DFT results

Formula & Case & Functional & Remark & Result \\
\hline
Ru(0001), with a quarter layer of O in hcp hollows (2×2) & surface Ru atom (bonded to O and 9 Ru, and to F of the adsorbate; 1.1 Å below the adsorbate-free surface's top heavy atom; one of 2 alike) beside reacted hexafluorobutadiene (split into F (on Ru) and C4F5 (on O and Ru)), coverage 0.99 per nm² & RPBE ΔSCF on r2SCAN+rVV10 geometries & its lab check passed, but had no case like this; other products may be lower & Ru 3d5/2 core-level binding energy (CLBE, Fermi-level reference, aligned to one measured peak) 280.21 eV; Ru 3d5/2 CLS relative to the substrate component 0.21 eV \\
amorphous In-Ga oxide (In:Ga = 3:1) & O atom (bonded to 3 In; 3.77 Å from the defect) at interstitial H (charge -1; as a hydroxyl; nearest metals In at 2.6 Å, In at 2.8 Å, In at 2.8 Å, In at 2.9 Å and Ga at 3.0 Å) & HSE06 on r2SCAN geometries & such values missed their lab check; a learned potential made the glass; the structure isn't a minimum in HSE06; it may ionize in a larger cell; metals trap two of the electrons, and in HSE06 such forms are almost never as stable as charge +1; includes a lasting rearrangement of the glass & oxygen-17 quadrupolar coupling C_Q 5.36 MHz \\
amorphous In-Zn oxide (In:Zn = 1:1) & Zn atom (bonded to 4 O; 3.84 Å from the defect) at an O vacancy holding two H (charge +2; as one H on metal and a hydroxyl; the missing O was bonded to 2 In and 1 Zn; nearest metals Zn at 1.9 Å, In at 2.0 Å, In at 2.3 Å, In at 3.2 Å and In at 3.4 Å) & HSE06 on r2SCAN geometries & such values missed their lab check; a learned potential made the glass & ⁶⁷Zn quadrupolar coupling constant C_Q 24.6 MHz \\
Ni-substituted polar orthorhombic HfO$_{2}$ with Ni on 6.25% of cation sites and 3.12% of the O sites vacant to compensate it & fully relaxed, one Hf$_{30}$Ni$_{2}$O$_{62}$ SQS, uniform shift-across (SA) switching path through Pbcm, O passing through the cation planes & r2SCAN & not checked against measurements & polarisation switching barrier 184.5 meV per formula unit; energy of the switched state relative to the initial state, with the dopant sites unchanged 25.9 meV per formula unit; half the switched polarization along c 70.3 μC/cm² \\
gaseous SnCl(NEt2) & name: chloro(diethylamido)tin & ωB97M-V//ωB97X-D3(BJ) & not checked against measurements & AIE 7.61 eV \\
pair of neutral Kr and Rh atoms in vacuum & collision: head-on, energy: CM frame, electronic state: lowest found & scalar-relativistic ωB97M-V & not checked against measurements & internuclear separation at closest approach for E = 1 eV 2.055 Å; internuclear separation at closest approach for E = 3 eV 1.891 Å; internuclear separation at closest approach for E = 10 eV 1.659 Å; internuclear separation at closest approach for E = 30 eV 1.411 Å; internuclear separation at closest approach for E = 100 eV 1.137 Å; internuclear separation at closest approach for E = 300 eV 0.902 Å \\
the aqueous cleavage of the Si-C bond of Si(OH)3-CH2SiH3 (a cluster model of SiC or SiCO) by HF2⁻ & 2 further explicit waters, etchant at 1 mol/L, associative path & LC-ωPBE-D3(BJ)/SMD//B3LYP-D4 & this method missed its lab check & Gibbs free energy of association of the separated reactants into the reactant complex at 25 °C 10.4 kJ/mol; ΔG$_{TS1}$ relative to the sum of the isolated reactants (Si–F bond making, T = 25 °C) 59.1 kJ/mol; Gibbs free energy change for forming the intermediate adduct from the separated reactants at 25 °C 38.2 kJ/mol; Gibbs energy of the Si–C cleavage/H-transfer transition state (TS2) at 25 °C measured from the reactants at infinite separation 165.0 kJ/mol; ΔG of the product complex vs. separated reactants (25 °C) -74.2 kJ/mol \\
adsorbed layer of (CH$_{3}$)$_{3}$CN on Al-terminated Al$_{3}$Ta(110) & 1.4 nm² surface supercell & rev-vdW-DF2 & - & Φ at 2.9 adsorbates per nm² 3.10 eV; Φ at 3.6 adsorbates per nm² 2.98 eV; Φ at 4.3 adsorbates per nm² 3.02 eV; mean atoms-in-molecules (Bader) net charge per adsorbate at 4.3 per square nanometre -1.54 e \\